* Fr2NaScBr6 (space group Fm-3m): r2SCAN+rVV10 theoretical band gap 3.55 eV